Simulation summary

* TaWMo2P4 (Pmm2), B substituting for P (B_P) (next to 2 Mo and 4 Ta), 25% B: LDA density of states within about 0.4 eV of the Fermi level 0.414 states/eV per atom